When the (331) facet of thallium hexachloroplatinate (Tl2PtCl6) in Fm-3m (terminated by 2 Cl (out of TlCl3) over TlCl (out of TlCl3) and Pt, from the bulk band edges) is calculated with HSE06 hybrid DFT, the EA is 5.2 eV. When the (010) surface of Ag3SbS4 in Pmn21 (ending in 2 S over 2 Ag, from the bulk band edges) is calculated with r2SCAN meta-GGA, the EA is 5.3 eV. When a (10-1)-oriented beta-calcium metasilicate surface in P-1 (terminated by O (out of Ca2O) over 2 Ca (out of Ca2O) and O, from the bulk band edges) is calculated with r2SCAN meta-GGA, the EA is 0.4 eV. We ran HSE06 hybrid DFT on a (110)-oriented Ni5O8 surface in C2/m (terminated by O over O and Ni, from the bulk band edges) and found that its EA is 5.0 eV. When a (100)-oriented BaGe2S5 surface in Fd-3m (terminated by S over 2 S (out of Ge2S2), a half-occupied layer of Ba, 2 Ge (out of Ge2S2) and 4 S, from the bulk band edges) is calculated with r2SCAN+rVV10, the EA is 4.4 eV. We ran HSE06 hybrid DFT on a (10-1)-oriented WCaSr2O6 surface in P2_1/c (terminated by O over O and O, from the bulk band edges) and found that its EA is 2.5 eV. When the (100) surface of Ag2AlBO4 in I-4 (ending in O over O, from the bulk band edges) is calculated with r2SCAN meta-GGA, the EA is 4.5 eV. When a (001)-oriented CrSrF4 surface in I4/mcm (terminated by a half-occupied layer of Cr over 2 F, from the bulk band edges) is calculated with r2SCAN+U, the EA is 2.2 eV. We ran r2SCAN+U on a (010)-oriented MnMgGe2O6 surface in C2/c (terminated by MgO2 over MnGe2O2, from the bulk band edges) and found that its EA is 3.9 eV. We ran r2SCAN meta-GGA on the (01-15) facet of indium fluoride (InF3) in R-3c (terminated by a half-occupied layer of In over F, from the bulk band edges) and found that its EA is 6.2 eV. We ran HSE06 hybrid DFT on a (10-2)-oriented C14H10Li2O6 surface in P2_1/c (terminated by H over H and 2 C, from the bulk band edges) and found that its EA is 3.8 eV. We ran r2SCAN meta-GGA on the (001) facet of strontium titanate (SrTiO3) in P2_1/m (terminated by O over Sr, from the bulk band edges) and found that its EA is 1.6 eV. When SrTiO3 (Pm-3m) is measured, the electron affinity is 3.9 eV. When a (11-20)-oriented CuPt-ordered Ga0.5Al0.5As surface (terminated by GaAlAs2 over GaAlAs2, from the bulk band edges) is calculated with HSE06 hybrid DFT, the EA is 3.8 eV. When a (10-11)-oriented Ag2BaS2 surface in P-3m1 (terminated by Ag over S, from the bulk band edges) is calculated with r2SCAN meta-GGA, the EA is 3.0 eV. When a (100)-oriented IrSb2 surface in P2_1/c (terminated by Sb over Ir, from the bulk band edges) is calculated with HSE06 hybrid DFT, the EA is 4.0 eV. When a (0001)-oriented Fe4BaO7 surface in P6_3/m (terminated by BaO over Fe, from the bulk band edges) is calculated with r2SCAN+U, the EA is 1.3 eV. When a (110)-oriented FeSi64 surface in P-43m (terminated by 16 Si over 16 Si and FeSi16, from the bulk band edges) is calculated with r2SCAN meta-GGA, the EA is 4.5 eV. We ran r2SCAN meta-GGA on a (103)-oriented MgCu2SiSe4 surface in I-42m (terminated by Se over Si, from the bulk band edges) and found that its EA is 4.0 eV. We ran HSE06 hybrid DFT on the (110) surface of monoclinic SiP2O7 in P21/c (ending in O over half a plane of O, O, PO, PO, half a plane of O and O, from the bulk band edges) and found that its EA is 3.8 eV. When a (201)-oriented MoV2O8 surface in C2/m (terminated by a half-occupied layer of MoO over O, from the bulk band edges) is calculated with r2SCAN meta-GGA, the EA is 6.8 eV. We ran r2SCAN meta-GGA on the (100) facet of barium yttrium oxide (BaY2O4) in Pnma (terminated by a half-occupied layer of Ba over O, from the bulk band edges) and found that its EA is -0.5 eV. When a (11-20)-oriented AlFeLa3S7 surface in P6_3 (terminated by La over La, from the bulk band edges) is calculated with r2SCAN meta-GGA, the EA is 2.6 eV. We ran HSE06 hybrid DFT on a (001)-oriented Ca2Sb2S5 surface in P2_1/c (terminated by Sb over S, Sb and S, from the bulk band edges) and found that its EA is 3.4 eV. When the (11-2) surface of SrHfV2O8 in C2/m (ending in O over O, from the bulk band edges) is calculated with HSE06 hybrid DFT, the EA is 4.1 eV.